Q: What does r²SCAN shifted to the HSE06 gap give for TmAgS2 (I41md) (remark: 4f levels left out)?
A: The calculated absorption onset energy minus bandgap is 1.40 eV, the direct absorption onset at α = 10 μm⁻¹ is 3.67 eV, the direct absorption coefficient at 589 nm is 0.00 per μm and the photovoltaic efficiency limit of a 0.5 μm film from direct optical transitions is 1.2 %.

Task: estimate the r2SCAN result for K3Ta3Si2O13 (P-62m).
Answer: hull distance 6 meV atom⁻¹, energy of cohesion 6.44 eV/atom, crystal density 5.50 g/cc and formation enthalpy with spin-orbit coupling -2.975 eV/atom

Task: estimate the HSE06 result for Cs2MnAuCl6 (I4/mmm).
Answer: maximum magnitude of the atomic-sphere moment μ(Mn) 4.28 Bohr magnetons and maximum magnitude of the atomic-sphere moment μ(Au) 0.39 Bohr magnetons

Q: What does r²SCAN+rVV10 give for CsTl2IrBr8 (P2/m)?
A: The shortest Ir–Br bond length is 2.47 Å, the nearest-neighbour Br–Br distance is 2.90 Å, the shortest Tl–Br bond length is 3.21 Å and the shortest Cs–Br bond length is 3.77 Å.